PBE0-D3(BJ)//ωB97X-D3(BJ) run on Br⁻ + OsBr3⁺ ion-pair channel of gas-phase OsBr4 under electron impact (remark: not checked against measurements; a ground state's spin is unsure) finished: 0 K thermochemical threshold energy = 7.75 eV